cyclic surface species cyclo[CH(SiI)CHCHCHCH] on the mixed cobalt/silicon-terminated CoSi2(110) face by optB88-vdW//rev-vdW-DF2 (remark: the same calculation in rev-vdW-DF2 missed its lab check) => formation energy (gas-phase reference states: HI, SiH4, CH4, H2) 3.59 eV
CH3O adsorbate on Al/Cu-terminated θ-phase CuAl2(101) by rev-vdW-DF2 (remark: this method missed its lab check) => formation energy (gas-phase references: CH4, H2O, H2) -0.19 eV